DFT results

r2SCAN+rVV10 gives a shorted capacitor of polar (Pca21) HfO2 (001) between Pt(110) electrodes (8 cation planes thick, fcc Pt strained to fit the film, abrupt single-domain model, polarization counted from cubic fluorite, polarized from bottom to top, with one O moved from the film's outermost layer into the electrode at the bottom interface, one per 79 Å², neutral cell) (remark: not checked against measurements; the electrode is strained by up to 6.2%; an electrode reconstructed; the defect may be spread over several sites) a relaxed vacancy–Pt nearest-neighbor distance of 1.88 angstrom, a relaxed vacancy–O nearest-neighbor distance of 2.41 angstrom, a relaxed vacancy–Hf nearest-neighbor distance of 2.24 angstrom and a nearest Pt distance from the moved O, relaxed geometry of 2.00 angstrom.